Task: estimate the binary-encounter-Bethe (BEB) theory on G0W0 levels//ωB97X-D3(BJ) result for gaseous NbF2Cl3 (name: trichlorodifluoroniobium) (remark: not checked against measurements).
Answer: total cross section for ionization by electron impact at 200 eV 12.8 Å², total cross section for ionization by electron impact at 500 eV 7.73 Å² and total cross section for ionization by electron impact at 1000 eV 4.74 Å²

Q: What does binary-encounter-Bethe (BEB) theory on G0W0 levels//ωB97X-D3(BJ) give for gaseous SnF4(CO) (name: carbonyltetrafluorotin) (remark: not checked against measurements)?
A: The total cross section for ionization by electron impact at 200 eV is 9.22 Å², the total cross section for ionization by electron impact at 500 eV is 6.03 Å² and the total cross section for ionization by electron impact at 1000 eV is 3.82 Å².

Q: What does binary-encounter-Bethe (BEB) theory on G0W0 levels//ωB97X-D3(BJ) give for gaseous IrF5 (name: iridium pentafluoride) (remark: not checked against measurements)?
A: The total cross section for ionization by electron impact at 200 eV is 9.91 Å², the total cross section for ionization by electron impact at 500 eV is 6.59 Å² and the total cross section for ionization by electron impact at 1000 eV is 4.21 Å².

Task: estimate the binary-encounter-Bethe (BEB) theory on G0W0 levels//ωB97X-D3(BJ) result for gaseous GeF4(OH2) (name: aquatetrafluorogermanium) (remark: not checked against measurements).
Answer: total cross section for ionization by electron impact at 200 eV 8.65 Å², total cross section for ionization by electron impact at 500 eV 5.68 Å² and total cross section for ionization by electron impact at 1000 eV 3.60 Å²

Q: What does binary-encounter-Bethe (BEB) theory on G0W0 levels//ωB97X-D3(BJ) give for gaseous BH2Me (name: methylborane) (remark: not checked against measurements)?
A: The total cross section for ionization by electron impact at 200 eV is 4.43 Å², the total cross section for ionization by electron impact at 500 eV is 2.54 Å² and the total cross section for ionization by electron impact at 1000 eV is 1.53 Å².

Task: estimate the binary-encounter-Bethe (BEB) theory on G0W0 levels//ωB97X-D3(BJ) result for gaseous MoO2FCl (name: chlorofluorodioxomolybdenum) (remark: not checked against measurements).
Answer: total cross section for ionization by electron impact at 200 eV 9.46 Å², total cross section for ionization by electron impact at 500 eV 5.91 Å² and total cross section for ionization by electron impact at 1000 eV 3.68 Å²

Q: What does binary-encounter-Bethe (BEB) theory on G0W0 levels//ωB97X-D3(BJ) give for gaseous InF3(NHMe2) (name: (dimethylamine)trifluoroindium) (remark: not checked against measurements)?
A: The total cross section for ionization by electron impact at 200 eV is 13.5 Å², the total cross section for ionization by electron impact at 500 eV is 8.65 Å² and the total cross section for ionization by electron impact at 1000 eV is 5.44 Å².